Simulation summary

Within PET-OMat-S (machine-learned potential), Nb2Au12ZnNi (I4/mmm, #139) is found to have a bulk modulus of 141 GPa.

Within r²SCAN, a (001)-oriented ScZr4N4 surface (I4/m, #87) (6.8-Å-thick slab) is found to have an electron work function of 2.40 eV.

The neutral zirconium vacancy (site 3 of 4) in Zr7CN6 (C2/m, #12) (42-atom supercell, elemental reference states) was studied in GAM (remark: doubtful: it includes the strain energy of another functional's geometry), where its ΔEf equals 2.14 eV.

Within HSE, a thin film exposing the (001) face of Au3Cu2 (approximately 13 Å in thickness, {111}-oriented in the parent tetragonal frame, palladium in place of the outermost gold) is found to have an electron work function of 4.64 eV.

Within BEEF-vdW, the neutral arsenic vacancy (site 1 of 5) in GaAl6P2As5 (R3m, #160) (42 atoms/cell) (remark: doubtful) is found to have a total spin moment per cell of 0.375 μB and a max. atomic spin moment ms of 0.044 μB.

a (100)-oriented YScInN3 surface (P4/nmm, #129) (9.9-Å-thick slab) was studied in MS0 (remark: doubtful: it includes the strain energy of another functional's geometry), where its surface energy equals 2.03 J m⁻².

Within r²SCAN, a (100)-oriented Cs3AuGe4 surface (Pmmn, #59) (14.2-Å-thick slab) is found to have a surface energy of 0.30 J m⁻².

Within r²SCAN, the neutral aluminum vacancy (9-fold site) in CaAu3Al7 (R-3c, #167) (44 atoms/cell) is found to have an average outward displacement of the defect's nearest neighbors of -0.017 Å and a max. displacement of host atoms of 0.079 Å.

Within optB88-vdW, a neutral Rh-on-Ir antisite (site 2 of 3) in Ir5RhAl6 (Cmmm) (36-atom cell) is found to have an average DOS within approximately ±0.4 eV of the Fermi level of 0.316 states/eV per atom.

Fe5Ga (Cmmm, #65) was studied in MACE-MPA-0 (machine-learned potential), where its shear modulus (VRH average) equals 76.20 GPa, its isotropic Young's modulus in the Voigt–Reuss–Hill (VRH) scheme equals 199.5 GPa, its Poisson's ratio from the Hill-averaged bulk and shear moduli equals 0.309, its polycrystalline P-wave velocity equals 5.891 km s⁻¹, its aggregate shear-wave velocity VS equals 3.098 km s⁻¹ and its Debye temperature derived from elastic moduli equals 448.5 K.

Within GGA-PBEsol, ordered In0.375Ga0.125Al0.5As (Pm, #6) is found to have a bulk modulus of 65 GPa.

ordered V3Te1.5Se0.5 (Amm2, #38) was studied in vdW-DF3-opt2 (remark: doubtful: it includes the strain energy of another functional's geometry), where its formation energy from the elements equals -0.28 eV atom⁻¹.

Cr substituting for Ta in beta-TaNO (P21/c) (1 in 8) was studied in DSH (remark: doubtful), where its calculated widest band gap in the vicinity of the Fermi level equals 2.342 eV. Experiment gives undoped TaNO (P21/c) a band gap of 2.5 eV.

Within GGA-PBEsol, MnAl2 (Fddd, #70) is found to have an average DOS within approximately ±0.4 eV of the Fermi level of 0.596 states/eV per atom, a near-EF spin polarization of -58.38 % and a max. atomic spin moment ms of 1.161 μB.

Rhodium-site gold (next to 2 Cu, 6 Mg and 6 Rh) in Mg5Rh6Cu (C2/m, #12) (1 of 12 replaced) was studied in DFT-LDA (remark: doubtful: it includes the strain energy of another functional's geometry), where its substitution energy equals -0.85 eV.

Within HSE, a (100)-oriented ordered In0.2Al0.8P0.2Sb0.8 surface (I-4, #82) (14.4-Å-thick slab) is found to have an electron affinity (EA) of 4.32 eV.